First-principles data

Task: estimate the RPBE result for P substituting for Ti at the (131) twin boundary in C54 TiSi2 (1.37 solute atoms per nm², with a the shortest axis and c the longest) (remark: not checked against measurements).
Answer: segregation energy from the same sort of site in bulk TiSi2 (negative if bound) (most stable site) -1.06 eV